Simulation summary

Compound & Space group & Case & Method & Result \\
\hline
magnesium cadmium sulfide MgCdS₂ & P1 & - & r2SCAN shifted to the HSE06 gap & refractive index at 589 nm for light polarized at 38° to a 2.24; n at 589 nm along the indicatrix axis 32° from the crystallographic c axis 2.28; refractive index at 589 nm in a direction 38° from the b axis 2.33 \\
Co₂(PO₄)Cl & C2/c & - & r2SCAN+U & ⟨V_Bader⟩(Co) 9.8 Å3; ⟨V_Bader⟩(P) 2.8 Å3; ⟨V_Bader⟩(O) 14.3 Å3; ⟨V_Bader⟩(Cl) 25.0 Å3 \\
RuMo2S4 & P-1 & 99Ru Mössbauer spectrum & r²SCAN & Ru isomer shift δ (vs. Ru metal) -0.33 mm/s; quadrupole coupling eQV_zz at the Ru site -0.26 mm/s; principal EFG component Vzz at the Ru site -3.33 ×10²¹ V/m²; Ru quadrupolar asymmetry parameter ηQ 0.90 \\
yttrium chromium telluride Y₆CrTe₂ & P6̄2m & - & r2SCAN+rVV10 & ⟨V_Bader⟩(Y) 21.7 Å3; ⟨V_Bader⟩(Cr) 38.4 Å3; ⟨V_Bader⟩(Te) 40.7 Å3 \\